Calculations on NiAuSn8 (C222) (+3% uniaxial strain parallel to [001]) with PBE (remark: doubtful) yield an energy relative to the unstrained cell of 5.901 meV/atom.
With MACE-MPA-0 (machine-learned potential), we obtain for TiTaSi4 (Amm2) (+0.5% uniaxial strain parallel to [010]) an energy relative to the unstrained cell of 0.270 meV/atom and a uniaxial stress, positive in tension of 1.203 GPa.
With PBEsol, we obtain for Li5NCl2 (R-3m) (-1.5% uniaxial strain parallel to [1-100]) an energy relative to the unstrained cell of 0.759 meV/atom and a uniaxial stress, positive in tension of -1.238 GPa.
With EAM (force field), we obtain for TiTaAl2 (P3m1) ((0001)-plane biaxial strain: -2.4%) (remark: doubtful: it relaxed to a cell whose proportions differ from the given one's by over 8%) an energy relative to the unstrained cell of 13.17 meV/atom and a mean in-plane stress, positive in tension of -5.441 GPa.
With PBEsol, we obtain for ordered In0.5Ga0.5N (P3m1) (+2.4% biaxial strain parallel to (0001), zero out-of-plane strain) an energy relative to the unstrained cell of 15.74 meV/atom and a mean in-plane stress, positive in tension of 7.642 GPa.
With vdW-DF2, we obtain for ordered Sn0.5Ge0.5O2 (P21/c) ((001)-plane biaxial strain: -0.5%) an energy relative to the unstrained cell of 0.418 meV/atom and a mean in-plane stress, positive in tension of -1.086 GPa.
Calculations on Ni2Al5 (I4/mmm) (+2.4% uniaxial strain along [110]) with MACE-MPA-0 (machine-learned potential) yield an energy relative to the unstrained cell of 3.845 meV/atom and a uniaxial stress, positive in tension of 3.683 GPa.
With SevenNet-0 (machine-learned potential), we obtain for Mg4CdZnO6 (P-3m1) (+1% uniaxial strain parallel to [11-20]) an energy relative to the unstrained cell of 0.608 meV/atom and a uniaxial stress, positive in tension of 1.877 GPa.
With PET-OMat-S (machine-learned potential), we obtain for LiTl2Bi3Se6 (C2/m) ((010)-plane biaxial strain: -1.5%) an energy relative to the unstrained cell of 2.631 meV/atom and a mean in-plane stress, positive in tension of -1.002 GPa.
Calculations on RbLiTa2O6 (Pmm2) (+2% uniaxial strain along [100]) with PET-OMAD-S (machine-learned potential) yield an energy relative to the unstrained cell of 5.065 meV/atom and a uniaxial stress, positive in tension of 6.381 GPa.
With CHGNet 0.3.0 (machine-learned potential), we obtain for double perovskite MgPb2TeO6 (Fm-3m) ((001)-plane biaxial strain: +1%) an energy relative to the unstrained cell of 1.270 meV/atom and a mean in-plane stress, positive in tension of 1.549 GPa.
Calculations on trigonal lithium niobate (+1.6% uniaxial strain parallel to [0001]) with PBEsol yield an energy relative to the unstrained cell of 1.506 meV/atom and a uniaxial stress, positive in tension of 3.147 GPa.